F2 O3 Sr2 Zr1 (#129) was studied in HSE06 hybrid DFT, where its calculated smallest direct gap equals 5.667 eV.
AuCuGa2O4 (P-6m2) (at 4 GPa) was studied in PBEsol+D3(BJ), where its calculated band gap equals 0.3 eV.
Within r2SCAN meta-GGA, As3 In4 N1 (#160) (remark: without LO-TO splitting) is found to have a highest zone-center phonon of 497 cm-1.
Within r2SCAN meta-GGA, C4 Hf2 Sn1 Ti1 (#156) is found to have an electron effective mass of 0.57 m_e.